We ran PBEsol on Ta2AlC MAX phase (space group P63/mmc) (-2% biaxial strain in the (11-20) plane) (remark: without LO-TO splitting) and found that its highest Γ-point phonon frequency is 717 cm⁻¹.

When tetragonal Hf4RhCu (space group P4/mmm) is calculated with PET-MAD-S 1.6 (machine-learned potential) (remark: without LO-TO splitting), the highest Γ-point phonon frequency is 161 cm⁻¹.

We ran PET-OMAD-S (machine-learned potential) on cubic HfNiCuIn (space group F-43m) (remark: without LO-TO splitting) and found that its highest Γ-point phonon frequency is 182 cm⁻¹.

We ran PBEsol on monoclinic KHF (space group C2/m) (remark: without LO-TO splitting) and found that its highest Γ-point phonon frequency is 3994 cm⁻¹.

We ran PET-MAD-S 1.6 (machine-learned potential) on monoclinic YNbS4 (space group P2/c) (remark: without LO-TO splitting) and found that its highest Γ-point phonon frequency is 442 cm⁻¹.

We ran PET-MAD-S 1.6 (machine-learned potential) on tetragonal ordered Hf0.5Ti0.5Au (space group P4mm) (-0.75% biaxial strain in the (001) plane) (remark: without LO-TO splitting) and found that its highest Γ-point phonon frequency is 243 cm⁻¹.

We ran PBEsol on rhombohedral MgGeN2 (space group R-3m) (-0.5% uniaxial strain along [11-20]) (remark: without LO-TO splitting) and found that its highest Γ-point phonon frequency is 674 cm⁻¹.

We ran PBEsol on rhombohedral HgCd4STe4 (space group R3m) (on the lattice of HgZn4STe4) (remark: without LO-TO splitting) and found that its highest Γ-point phonon frequency is 311 cm⁻¹.